DFT results

Within rev-vdW-DF2, solid Pd(C8H8F6NO2)2 (C8H8F6NO2 has SMILES COCCN=C(C=C([O-])C(F)(F)F)C(F)(F)F) (molecular crystal, space group P-1, 2 formula units per primitive cell, an ordered model of a disordered crystal) (remark: this method missed its lab check on differences between like compounds) is found to have a change in zero-point energy on sublimation of -3.6 kJ/mol.
solid Cr(C2HF2N)(CO)5 (C2HF2N has SMILES [C-]#[N+]C(F)F) (molecular crystal, space group P-1, 2 formula units per primitive cell) was studied in rev-vdW-DF2 (remark: this method missed its lab check on differences between like compounds), where its change in zero-point energy on sublimation equals -4.7 kJ/mol.